{"formula": "Sn4As3", "sg": "No. 166", "xc": "LAK", "formation energy [eV per atom]": 0.08}
{"formula": "zinc-blende BeS", "sg": "F-43m", "xc": "HSE", "formation energy [eV per atom]": -1.19, "experiment": "formation enthalpy = -56 kcal/mol (zincblende, 298.15 K, solution calorimetry)"}
{"formula": "cubic CaZrO3", "xc": "LDA", "formation energy [eV per atom]": -3.44, "experiment": "CaZrO3 (Pnma): formation enthalpy = -1765.2 kJ/mol, or -3.6591 eV/atom (298 K)"}
{"formula": "1T-TiSe2", "sg": "No. 164", "xc": "rev-vdW-DF2", "formation energy [eV per atom]": -1.15}